Relaxed structures from a DFT study of AlH3(N(CH3)3) adsorbed on Al/Ir-terminated IrAl(110) precovered with 15.6 Ir per nm²

They can include metastable forms and reference structures, such as a clean host or a free molecule. Learned potentials proposed many of the starting structures, and made any amorphous part.

A slab (Al33C3H12Ir48N), relaxed in rev-vdW-DF2 with the first 32 atoms held:
97
Lattice="10.4141 0 0 -3.4714 9.8185 0 0 0 27.5" pbc="T T F"
Ir 0.868 1.227 6
Al 3.471 1.227 6
Ir 6.075 1.227 6
Al 8.678 1.227 6
Al 0 3.682 6
Ir 2.603 3.682 6
Al 5.207 3.682 6
Ir 7.81 3.682 6
Ir -0.868 6.136 6
Al 1.736 6.136 6
Ir 4.339 6.136 6
Al 6.943 6.136 6
Al -1.736 8.591 6
Ir 0.868 8.591 6
Al 3.471 8.591 6
Ir 6.075 8.591 6
Al 0 0 8.126
Ir 2.603 0 8.126
Al 5.207 0 8.126
Ir 7.81 0 8.126
Ir -0.868 2.455 8.126
Al 1.736 2.455 8.126
Ir 4.339 2.455 8.126
Al 6.943 2.455 8.126
Al -1.736 4.909 8.126
Ir 0.868 4.909 8.126
Al 3.471 4.909 8.126
Ir 6.075 4.909 8.126
Ir -2.603 7.364 8.126
Al 0 7.364 8.126
Ir 2.603 7.364 8.126
Al 5.207 7.364 8.126
Ir 0.86 1.232 10.228
Al 3.473 1.231 10.247
Ir 6.064 1.233 10.206
Ir -0.857 6.14 10.247
Al 6.964 6.143 10.242
Al -1.749 8.575 10.223
Ir 0.83 8.592 10.216
Al 3.435 8.561 10.198
Ir 6.049 8.592 10.232
Al 8.683 1.244 10.273
Al 0.037 3.7 10.272
Ir 2.637 3.683 10.269
Al 5.238 3.68 10.257
Ir 7.839 3.685 10.26
Al 1.735 6.134 10.255
Ir 4.352 6.133 10.26
Ir 4.159 9.796 12.241
Ir 6.123 4.933 12.301
Ir 2.49 7.42 12.304
Ir 7.804 7.358 12.304
Ir -0.983 9.807 12.304
Ir 4.418 2.416 12.352
Ir -0.748 2.467 12.38
Al 1.841 2.501 12.448
Al 7.054 2.467 12.428
Al 3.54 4.904 12.43
Ir 0.87 4.993 12.364
Al 1.556 9.75 12.386
Al 6.798 9.761 12.366
Al -1.649 4.894 12.463
Al 5.168 7.359 12.47
Al -0.049 7.366 12.696
Ir 0.937 1.032 14.325
Ir 6.172 0.99 14.301
Ir 3.584 0.946 14.525
Ir 8.781 0.867 14.454
Ir 2.672 5.901 14.518
Ir 7.892 5.944 14.529
Ir 6.542 8.341 14.48
Ir 4 8.427 14.499
Ir 1.386 3.572 14.648
Ir 6.559 3.655 14.574
Ir 5.247 5.935 14.604
Ir 9.09 3.547 14.704
Ir 3.949 3.606 14.656
Ir 1.451 8.37 14.708
Ir -1.331 8.577 14.762
Ir 0.069 5.763 14.909
H -1.77 8.497 16.339
H 1.508 8.802 16.318
Al 0.012 7.601 16.48
H -0.108 5.679 16.572
H -0.957 9.711 18.349
H 0.826 9.776 18.34
H 2.124 7.725 18.529
N 0.005 7.82 18.451
H -2.096 7.567 18.605
H 1.294 6.153 18.711
H -1.145 6.062 18.758
C -0.046 9.274 18.779
C -1.182 7.126 19.024
C 1.261 7.217 18.981
H -0.045 9.403 19.874
H -1.183 7.238 20.121
H 1.292 7.327 20.077

A slab (Al33C3H12Ir48N), relaxed in rev-vdW-DF2 with the first 32 atoms held:
97
Lattice="10.4141 0 0 -3.4714 9.8185 0 0 0 27.5" pbc="T T F"
Ir 0.868 1.227 6
Al 3.471 1.227 6
Ir 6.075 1.227 6
Al 8.678 1.227 6
Al 0 3.682 6
Ir 2.603 3.682 6
Al 5.207 3.682 6
Ir 7.81 3.682 6
Ir -0.868 6.136 6
Al 1.736 6.136 6
Ir 4.339 6.136 6
Al 6.943 6.136 6
Al -1.736 8.591 6
Ir 0.868 8.591 6
Al 3.471 8.591 6
Ir 6.075 8.591 6
Al 0 0 8.126
Ir 2.603 0 8.126
Al 5.207 0 8.126
Ir 7.81 0 8.126
Ir -0.868 2.455 8.126
Al 1.736 2.455 8.126
Ir 4.339 2.455 8.126
Al 6.943 2.455 8.126
Al -1.736 4.909 8.126
Ir 0.868 4.909 8.126
Al 3.471 4.909 8.126
Ir 6.075 4.909 8.126
Ir -2.603 7.364 8.126
Al 0 7.364 8.126
Ir 2.603 7.364 8.126
Al 5.207 7.364 8.126
Ir 0.866 1.238 10.225
Ir 6.062 1.236 10.21
Al 1.752 6.14 10.237
Al 6.961 6.136 10.244
Al -1.753 8.582 10.202
Ir 0.831 8.595 10.221
Al 3.438 8.565 10.197
Ir 6.051 8.581 10.223
Al 3.487 1.242 10.28
Al 8.673 1.243 10.279
Al 0.024 3.681 10.257
Ir 2.627 3.686 10.265
Al 5.236 3.668 10.268
Ir 7.841 3.684 10.266
Ir -0.859 6.138 10.255
Ir 4.353 6.125 10.259
Ir 4.124 9.808 12.236
Ir 0.917 4.927 12.303
Ir 6.136 4.934 12.307
Ir 2.507 7.411 12.304
Ir 7.777 7.421 12.316
Ir -0.996 9.8 12.294
Al 6.747 9.779 12.341
Ir 4.467 2.429 12.379
Ir -0.742 2.457 12.392
Al 1.889 2.455 12.454
Al 7.081 2.526 12.522
Al -1.64 4.9 12.456
Al 3.574 4.897 12.454
Al -0.02 7.35 12.479
Al 5.157 7.384 12.456
Al 1.536 9.746 12.459
Ir 0.916 0.926 14.309
Ir 6.185 1.005 14.367
Ir 8.777 0.838 14.484
Ir 2.558 5.829 14.522
Ir 7.793 5.894 14.514
Ir -1.271 8.316 14.484
Ir 3.975 8.388 14.521
Ir 6.536 8.366 14.486
Ir 1.251 3.569 14.584
Ir -0.057 5.846 14.599
Ir 5.143 5.95 14.565
Ir 3.431 0.977 14.737
Ir 9.014 3.542 14.7
Ir 3.847 3.626 14.699
Ir 6.452 3.698 14.742
Ir 1.362 8.19 14.702
H 6.307 2.245 15.706
Al 5.048 0.147 16.296
H 3.264 1.185 16.349
H 1.053 8.107 16.345
H 7.624 0.145 17.695
H 6.424 2.232 17.941
H 3.346 8.41 18.035
N 5.565 0.306 18.203
C 3.425 9.461 18.348
H 4.704 2.239 18.419
C 5.673 1.746 18.577
H 1.009 8.391 18.769
H 3.576 0.11 18.917
C 1.082 9.447 19.059
H 3.75 9.521 19.399
H 5.967 1.826 19.636
H 1.382 9.523 20.116

A slab (Al33C3H12Ir48N), relaxed in rev-vdW-DF2 with the first 32 atoms held:
97
Lattice="10.4141 0 0 -3.4714 9.8185 0 0 0 27.5" pbc="T T F"
Ir 0.868 1.227 6
Al 3.471 1.227 6
Ir 6.075 1.227 6
Al 8.678 1.227 6
Al 0 3.682 6
Ir 2.603 3.682 6
Al 5.207 3.682 6
Ir 7.81 3.682 6
Ir -0.868 6.136 6
Al 1.736 6.136 6
Ir 4.339 6.136 6
Al 6.943 6.136 6
Al -1.736 8.591 6
Ir 0.868 8.591 6
Al 3.471 8.591 6
Ir 6.075 8.591 6
Al 0 0 8.126
Ir 2.603 0 8.126
Al 5.207 0 8.126
Ir 7.81 0 8.126
Ir -0.868 2.455 8.126
Al 1.736 2.455 8.126
Ir 4.339 2.455 8.126
Al 6.943 2.455 8.126
Al -1.736 4.909 8.126
Ir 0.868 4.909 8.126
Al 3.471 4.909 8.126
Ir 6.075 4.909 8.126
Ir -2.603 7.364 8.126
Al 0 7.364 8.126
Ir 2.603 7.364 8.126
Al 5.207 7.364 8.126
Ir 0.858 1.227 10.196
Al 3.478 1.229 10.233
Ir 6.06 1.226 10.191
Al 8.678 1.263 10.22
Ir 2.634 3.683 10.247
Al 5.226 3.695 10.241
Ir 7.825 3.7 10.221
Ir -0.869 6.139 10.25
Al -1.757 8.551 10.248
Ir 6.043 8.587 10.245
Al -0.003 3.694 10.259
Al 1.739 6.124 10.254
Ir 4.34 6.138 10.274
Al 6.973 6.148 10.263
Ir 0.853 8.576 10.25
Al 3.44 8.572 10.259
Ir 2.493 0.043 12.251
Ir 7.712 0.127 12.255
Ir 4.446 2.44 12.293
Ir -0.835 2.485 12.349
Ir 0.835 4.923 12.286
Ir 6.133 4.939 12.28
Al 6.839 9.798 12.339
Al 1.798 2.496 12.363
Al 7.048 2.587 12.388
Ir 2.546 7.319 12.363
Ir 7.826 7.308 12.415
Al 1.627 9.749 12.412
Al 5.183 7.411 12.464
Al 3.509 4.85 12.619
Al -0.044 7.3 12.552
Al -1.625 4.921 12.995
Ir 0.955 1.092 14.286
Ir 6.124 1.271 14.292
Ir 3.583 0.878 14.543
Ir 1.859 3.696 14.533
Ir 1.333 8.306 14.523
Ir -1.244 8.531 14.527
Ir 3.907 8.518 14.474
Ir 6.494 8.505 14.471
Ir 8.694 0.911 14.574
Ir 7.065 3.845 14.606
Ir 5.376 5.969 14.556
Ir 4.464 3.381 14.718
Ir 2.831 6.132 14.723
Ir 0.23 5.797 14.846
Ir -0.619 3.098 15.096
Ir 7.867 6.403 15.059
Al -1.371 4.876 16.487
H 0.329 6.128 16.455
H -0.053 2.937 16.585
H 7.502 6.221 16.638
N -1.373 4.914 18.503
H 7.845 3.162 18.566
H 0.736 4.737 18.643
H 6.929 4.697 18.556
H -2.296 6.826 18.608
H -0.513 6.849 18.62
H -0.152 3.19 18.714
C -0.159 4.238 19.037
C 7.819 4.19 18.953
C -1.401 6.321 18.991
H 7.778 4.175 20.055
H -0.164 4.291 20.138
H -1.408 6.327 20.094

A slab (Al33C3H12Ir48N), relaxed in rev-vdW-DF2 with the first 32 atoms held:
97
Lattice="10.4141 0 0 -3.4714 9.8185 0 0 0 27.5" pbc="T T F"
Ir 0.868 1.227 6
Al 3.471 1.227 6
Ir 6.075 1.227 6
Al 8.678 1.227 6
Al 0 3.682 6
Ir 2.603 3.682 6
Al 5.207 3.682 6
Ir 7.81 3.682 6
Ir -0.868 6.136 6
Al 1.736 6.136 6
Ir 4.339 6.136 6
Al 6.943 6.136 6
Al -1.736 8.591 6
Ir 0.868 8.591 6
Al 3.471 8.591 6
Ir 6.075 8.591 6
Al 0 0 8.126
Ir 2.603 0 8.126
Al 5.207 0 8.126
Ir 7.81 0 8.126
Ir -0.868 2.455 8.126
Al 1.736 2.455 8.126
Ir 4.339 2.455 8.126
Al 6.943 2.455 8.126
Al -1.736 4.909 8.126
Ir 0.868 4.909 8.126
Al 3.471 4.909 8.126
Ir 6.075 4.909 8.126
Ir -2.603 7.364 8.126
Al 0 7.364 8.126
Ir 2.603 7.364 8.126
Al 5.207 7.364 8.126
Ir 0.858 1.234 10.21
Ir 6.074 1.23 10.231
Al 1.759 6.138 10.232
Al 6.955 6.132 10.235
Al -1.767 8.563 10.194
Ir 0.84 8.592 10.223
Al 3.464 8.585 10.232
Ir 6.041 8.589 10.215
Al 3.475 1.243 10.273
Al 8.683 1.23 10.282
Al 0.028 3.674 10.261
Ir 2.635 3.68 10.265
Al 5.238 3.681 10.259
Ir 7.837 3.683 10.268
Ir -0.849 6.127 10.257
Ir 4.355 6.135 10.253
Ir -1.059 9.802 12.244
Ir 0.93 4.935 12.305
Ir 6.129 4.927 12.316
Ir 2.582 7.379 12.302
Ir 7.711 7.401 12.284
Al 1.599 9.771 12.341
Ir 4.255 9.789 12.346
Ir -0.765 2.443 12.367
Ir 4.466 2.448 12.381
Al 3.571 4.892 12.441
Al -0.047 7.378 12.45
Al 6.762 9.745 12.392
Al 1.864 2.482 12.473
Al 7.078 2.452 12.467
Al -1.64 4.915 12.464
Al 5.17 7.363 12.567
Ir 0.898 0.994 14.296
Ir 6.091 0.985 14.327
Ir 1.269 8.4 14.448
Ir 3.508 0.873 14.474
Ir 2.597 5.88 14.508
Ir 7.771 5.894 14.54
Ir -1.276 8.431 14.496
Ir 1.241 3.65 14.616
Ir 6.49 3.604 14.609
Ir 5.16 5.83 14.627
Ir -0.052 5.968 14.556
Ir 8.705 1.114 14.708
Ir 3.806 3.547 14.676
Ir 9.074 3.683 14.7
Ir 3.79 8.279 14.702
Ir 6.594 8.274 14.657
H 8.649 1.531 16.274
H 3.656 8.058 16.318
H 6.711 8.296 16.352
Al 5.188 9.281 16.379
H 7.209 1.306 18.187
H 2.889 9.555 18.227
N 5.007 9.428 18.349
H 9.634 1.39 18.414
H 4.154 7.493 18.544
H -3.319 9.698 18.618
C 7.196 0.31 18.651
H 5.934 7.549 18.689
C 9.631 0.394 18.876
C 5 8.065 18.949
H 7.075 0.404 19.742
H 9.545 0.488 19.97
H 4.908 8.142 20.044
